Computed values

Compound  Symmetry  System  Method  Result
tetragonal NbTaO₄F₂  P4/mmm  1/1 superlattice  PBEsol  crystal density 5.159 g/cm³; mean nearest-neighbour (NN) spacing 1.952 Å; lattice parameter along the a axis 5.454 Å; lattice constant c 4.068 Å; average bond length from Ta to its 6 closest atoms 1.966 Å; average bond length from Nb to its 6 closest atoms 1.960 Å
PtAg4  R-3m  -  PBEsol  crystal density 12.90 g/cm³; mean nearest-neighbour (NN) spacing 2.816 Å; lattice parameter along the a axis 2.816 Å; lattice constant c 35.23 Å; average bond length from Ag to its 12 closest atoms 2.839 Å
SnPbSSe  P3m1  3 + 3 superlattice  PBEsol  crystal density 6.757 g/cm³; mean nearest-neighbour (NN) spacing 2.857 Å; lattice parameter along the a axis 4.074 Å; lattice constant c 22.41 Å; average bond length from Pb to its 6 closest atoms 3.036 Å; average bond length from Sn to its 6 closest atoms 2.985 Å
SrPtAl  P-6m2  -  PBEsol  crystal density 7.086 g/cm³; mean nearest-neighbour (NN) spacing 2.766 Å; lattice parameter along the a axis 4.266 Å; lattice constant c 4.605 Å; average bond length from Sr to its 12 closest atoms 3.372 Å
tetragonal Ta₄CN₂  I-4m2  -  PBEsol  crystal density 15.34 g/cm³; mean nearest-neighbour (NN) spacing 2.167 Å; lattice parameter along the a axis 4.376 Å; lattice constant c 8.637 Å; average bond length from Ta to its 4 closest atoms 2.181 Å
tetragonal NbRbO₃  P4mm  -  PBE  crystal density 4.428 g/cm³; mean nearest-neighbour (NN) spacing 2.104 Å; lattice parameter along the a axis 3.847 Å; lattice constant c 5.737 Å; average bond length from Rb to its 12 closest atoms 3.261 Å
tetragonal GaAlPAs  P-4m2  2/2 superlattice  PBEsol  crystal density 3.912 g/cm³; mean nearest-neighbour (NN) spacing 2.394 Å; lattice parameter along the a axis 3.934 Å; lattice constant c 11.12 Å; average bond length from Ga to its 4 closest atoms 2.406 Å; average bond length from Al to its 4 closest atoms 2.411 Å
tetragonal GaAlIn₂P₄  P-4m2  1/1 superlattice  PBEsol  crystal density 4.127 g/cm³; mean nearest-neighbour (NN) spacing 2.417 Å; lattice parameter along the a axis 3.997 Å; lattice constant c 11.34 Å; average bond length from Ga to its 4 closest atoms 2.383 Å; average bond length from Al to its 4 closest atoms 2.381 Å